[HISS] O vacancy in the vicinity of the a-InGaZnO4/a-SiO2 interface, 6.3 Å into the amorphous InGaZnO4 from interface 2, total charge 0, reaction: the O vacancy + H2 → 2 H on its cations (remark: one path at one site in one model; an end point may not be fully relaxed; more than one step, with one saddle converged; not checked against measurements): E_TS relative to neutral site + H2(g) = 1.41 eV
[HISS] a regular Si-Si bond near the interface of SiO2 on Si(001) (model 3), 1.6 Å into the Si from interface 1, total charge 0, reaction: Si-Si + H2 → Si-H + H-Si (remark: one path at one site in one model; not checked against measurements): E_TS relative to neutral site + H2(g) = 2.69 eV, ΔE_FS vs. neutral site + H2(g) = 0.76 eV